r2SCAN predicts that La6Gd2O11 [P6_3/mmc] has a largest atomic moment of 6.90 μB, a magnetisation of 0.00 T and a lead of parallel spins over the best other order of -36 meV per magnetic atom.
r2SCAN predicts that zinc phosphate [P-1] has an energy above competing phases of 14 meV/atom.
r2SCAN+rVV10 gives PtV2Te3 [R-3m] (remark: the magnetic order is undecided) a magnetic moment of 0.00 μB/atom.
r2SCAN+rVV10 gives InGaSbSe [P-3m1] a magnetic moment of 0.00 μB/atom.
r2SCAN gives In3MoO6 [Ia-3] a shear modulus of 65 GPa and a Young's modulus of 174 GPa.
r2SCAN predicts that ScCoRhSn [F-43m] has a bulk modulus of 147 GPa.
r2SCAN gives Cr3NiSi4 [R3] a formation energy of -0.22 eV/atom.
r2SCAN+rVV10 gives CdFe2S4 [P-3m1] a formation energy of -0.51 eV/atom.
r2SCAN predicts that B2 VRu [Pm-3m] has a shear modulus of 100 GPa and a Young's modulus of 264 GPa.
HSE06+D3 predicts that ScSn2SbS6 [Pmn2_1] has a formation energy of -0.88 eV/atom.
r2SCAN+rVV10 gives GeTeSe4 [P2_1/m] a density of 5.25 g/cm³, an energy above competing phases of 43 meV/atom and a cohesive energy of 3.01 eV/atom.
r2SCAN predicts that Ni2ZnB2 [Cmmm] has a shear modulus of 93 GPa and a Young's modulus of 241 GPa.
Experimentally, PdTe2 (P-3m1) has a formation enthalpy of -75.75 kJ/mol, or -0.2617 eV/atom (298.15 K, solution calorimetry). r2SCAN gives palladium ditelluride [P6_3mc] a formation energy of -0.31 eV/atom.
r2SCAN+rVV10 predicts that Ga4SnO8 [C2/m] (no spin) has a volume of 11.4 Å³/atom.
r2SCAN predicts that KTl3Co8S8 [P4/mmm] has a volume of 18.7 Å³/atom.
r2SCAN gives Nb3C3Sb [P4mm] a formation energy of 0.15 eV/atom.
Experimentally, Ca2RuH6 (Fm-3m) has a density of 3.32 g/cm³ (fluorite-type metal lattice). r2SCAN predicts that Ca2RuH6 [Fm-3m] has a density of 3.35 g/cm³, an energy above competing phases of -265 meV/atom and a cohesive energy of 3.43 eV/atom.
PBEsol predicts that ScMoFeRu3Ga2 [Cmme] has a formation energy of -0.31 eV/atom.
r2SCAN predicts that Zr2Nb2Mn3 [P6/mmm] has a largest atomic moment of 3.33 μB, a magnetisation of 0.24 T, a size of the spin polarisation at Fermi level of 0.00 % and a lead of parallel spins over the best other order of -153 meV per magnetic atom.
r2SCAN predicts that ZnHfO3 [Pc] has a formation energy of -2.86 eV/atom.
r2SCAN predicts that the (103) surface of MnRhIr [P4/mmm] has a surface energy of 2.54 J/m2.
r2SCAN gives YInW2N6 [P2_1/c] a density of 7.40 g/cm³, an energy above competing phases of 55 meV/atom and a cohesive energy of 5.84 eV/atom.
G0W0 from HSE06 with spin-orbit coupling gives LiAg3Se2 [P-3m1] (start: HSE06) a margin of the class by G0W0 of 0.15 eV, an inversion energy by G0W0 (negative if inverted) of -0.41 eV and a lasting inversion energy by G0W0 of -0.15 eV.
r2SCAN gives WMo2N3 [P-62m] a magnetic moment of 0.00 μB/atom.
r2SCAN+U predicts that NiGaF5 [Pnna] has a density of 4.82 g/cm³ and an energy above competing phases of 43 meV/atom.
GW (G0W0 from HSE06) gives Rb3SeS2 [Pbam] a calculated band gap of 3.65 eV.
r2SCAN predicts that CuMn2Cr2VS8 [Imm2] has a bulk modulus of 89 GPa.
r2SCAN gives Pt2Au2IrO5 [C2/m] a formation energy of -0.28 eV/atom.
r2SCAN gives Rh6BeAl5 [P4/mmm] a magnetic moment of 0.00 μB/atom.
r2SCAN predicts that LiLaO2 [P4/mmm] has a bulk modulus of 133 GPa.
r2SCAN gives La5Cu2As [P2_1/c] (no spin) a density of 6.61 g/cm³, a cohesive energy of 4.25 eV/atom and a states at Fermi level of 0.994 per eV per atom.
HSE06 gives KMgCoFe3O8 [P3] a volume of 12.7 Å³/atom.